First-principles data

Crystal, Symmetry, Case, Method, Result
MgCdZn6O8, Cm, "F substituting for O (site 2 of 6), 1 in 16", DFT (r2SCAN), energy of substitution 0.0 eV
ordered AlP0.5As0.5, P-4m2, "neutral vacancy on the P sublattice, 32-atom cell, from the pure elements", DFT (PBEsol), formation energy 4.2 eV